Calculated properties

Crystal; Symmetry; System; Theory; Remark; Result
Br4K2Mn; I4/mmm, No. 139; fixed Rb2MnBr4 cell; HSE06; -; magnetic moment per atom 0.71 μB/atom
Al4Bi2SSe; I-4m2, No. 119; -; r2SCAN; -; formation enthalpy -0.16 eV/atom
Pt4S7Se3Zr; P3m1, No. 156; +0.8% isotropic strain within the (0001) plane; rev-vdW-DF2; -; volume 19.7 Å³/atom
Al2BaIn2SrTe8; P422, No. 89; -; r2SCAN; -; formation enthalpy -1.00 eV/atom
CaO4Ru; I4_1/amd, No. 141; -; HSE06; -; "spectral reflectance at 589 nm 13.13 %; RI at 589 nm 2.136; absorption index k at 589 nm 0.000; RI at 193 nm 2.334; absorption index k at 193 nm 0.792"
NiPdSi2; Pmc2_1, No. 26; -; LAK; doubtful: the average over energy may be far from the value at the Fermi level itself, and can even change the other way; N(E) within ~0.2 eV of EF 0.256 states/eV per atom
Na2O4ScTi; P2/m, No. 10; -; PBEsol; -; volume 11.1 Å³/atom
Mg; I4/mmm, No. 139; -; PBEsol+D3; -; "N(E) within ~0.2 eV of EF 0.425 states/eV per atom; mean Fermi speed 10.39 10⁵ m/s"
La4O12Ti3; R-3, No. 148; -0.8% isotropic strain within the (0001) plane; PET-OMat-S (machine-learned potential); -; "strain-induced change in total energy 1.605 meV atom⁻¹; mean biaxial stress (tension positive) -2.573 GPa"
In3Ga2Sb2As3; Cm; -; MACE-MPA-0 (machine-learned potential); -; bulk modulus 47 GPa
alpha-OPb; P4/nmm, No. 129; under uniaxial strain of +2% in the [100] direction, other dimensions fixed; r²SCAN+rVV10; -; "avg. NN distance rNN 2.319 Å; minimum first-shell distance around Pb 2.319 Å; distance from Pb to its farthest first-shell neighbor 2.332 Å"
S3Se5Sn4; Pm, No. 6; -; vdW-DF2; without LO-TO splitting; maximum zone-center phonon frequency (no LO-TO splitting) 267 cm^-1